According to hybrid DFT (HSE06), As6 O25 Sr10 (P-6, hexagonal) has a calculated smallest direct gap of 3.48 eV.
According to hybrid DFT (HSE06), ordered Sn0.5Si0.5 (P63mc, hexagonal) has a calculated smallest direct gap of 0.71 eV, a crystallographic density Dx of 4.50 g/cm^3 and a signed distance to the hull of all other phases (positive above) of 159 meV/atom.
According to HSE06+D3, Br1 Ga1 S1 (Pmn21, orthorhombic) has a calculated smallest direct gap of 3.41 eV, a crystallographic density Dx of 4.05 g/cm^3 and a signed distance to the hull of all other phases (positive above) of -25 meV/atom.
According to hybrid DFT (HSE06), Al1 Ge1 Tc1 (I4mm, tetragonal) has a calculated smallest direct gap of 1.64 eV.
At the hybrid DFT (HSE06) level, BaB6O10 (P21) shows a calculated smallest direct gap of 8.81 eV.
At the hybrid DFT (HSE06) level, CsSn3Sb3 (Pnma) shows a calculated smallest direct gap of 1.02 eV, a crystallographic density Dx of 5.30 g/cm^3 and a signed distance to the hull of all other phases (positive above) of -46 meV/atom.
At the r2SCAN+rVV10 level, Cl2 Na2 S1 Sn1 (Imm2, orthorhombic) shows a calculated smallest direct gap of 0.68 eV.
At the r2SCANh level, Ga2 In1 N3 (Imm2, orthorhombic) shows a calculated smallest direct gap of 1.75 eV, a crystallographic density Dx of 6.54 g/cm^3 and a signed distance to the hull of all other phases (positive above) of 39 meV/atom.
According to r2SCANh, LiGaAs4 (P41) has a calculated smallest direct gap of 1.81 eV, a calculated band gap in the presence of spin-orbit coupling of 1.71 eV, a crystallographic density Dx of 4.40 g/cm^3 and a signed distance to the hull of all other phases (positive above) of 54 meV/atom.
At the hybrid DFT (HSE06) level, Cs4 Ge4 O6 S3 Se1 (R3m, rhombohedral) shows a calculated smallest direct gap of 3.85 eV and a crystallographic density Dx of 3.22 g/cm^3.
At the hybrid DFT (HSE06) level, Cs1 Lu1 O8 W2 (P-3m1, trigonal) shows a calculated smallest direct gap of 6.34 eV and a calculated band gap in the presence of spin-orbit coupling of 6.17 eV.
According to hybrid DFT (HSE06), Ba1 Bi1 Cd1 Mg1 Sb1 (P2/m, monoclinic) has a calculated smallest direct gap of 0.93 eV.